Calculated properties

formula; case; theory; remark; ΔE_ads relative to the clean surface (positive = weaker adsorption) [eV]
SiH3SiHSiH3 adsorbed on Si-terminated IrSi(011) (axes b < a < c) precovered with 4.4 PF3 per nm²; slab area 1.57 × 10⁻¹⁴ cm² per cell; rev-vdW-DF2; "this method missed its lab check on clean surfaces; an adsorbate has partly split; an adsorbed state may be short-lived"; 1.40
HCHO adsorbed on Ru(0001) precovered with 1.3 dmpd per nm²; 1.59 nm² cell, dmpd: 2,4-dimethylpentadienyl; RPBE//rev-vdW-DF2; "the same calculation in rev-vdW-DF2 missed its lab check on clean surfaces; the clean surface's cell may differ in width"; -0.02
H2 adsorbed on the Ir(111) surface precovered with 7.8 × 10^14 Cl atoms/cm²; slab area 1.03 × 10⁻¹⁴ cm² per cell; rev-vdW-DF2; "this method missed its lab check on clean surfaces; the search may have missed a lower arrangement of the layer; it binds differently on the clean surface"; -0.16
CH3CH(CH3)OH on C6H6-precovered Mo(110) (1.7 C6H6/nm²); slab area 1.75 × 10⁻¹⁴ cm² per cell; r2SCAN+rVV10//rev-vdW-DF2; "the same calculation in rev-vdW-DF2 missed its lab check on clean surfaces; the clean surface's cell may differ in width"; 0.22
CH2OH adsorbed on the Rh(211) surface with 1.7 preadsorbed EtCp ligands per nm²; slab area 1.78 × 10⁻¹⁴ cm² per cell; rev-vdW-DF2; "this method missed its lab check on clean surfaces; the clean surface's cell may differ in width"; 0.08
SiH3SiH2SiH2 adsorbed on Ni/Si-terminated NiSi(111) precovered with 0.6 iPr-dad per nm²; 1.54 nm² cell, iPr-dad: 1,4-diisopropyl-1,4-diazabutadiene; rev-vdW-DF2; "this method missed its lab check on clean surfaces; the clean surface's cell may differ in width"; -0.09
SiH3 adsorbed on Si-terminated CoSi2(111) precovered with 1.3 iPr-amd per nm²; 1.49 nm² cell, iPr-amd: N,N'-diisopropylacetamidinate; RPBE//rev-vdW-DF2; "the same calculation in rev-vdW-DF2 missed its lab check on clean surfaces; the clean surface's cell may differ in width"; 0.40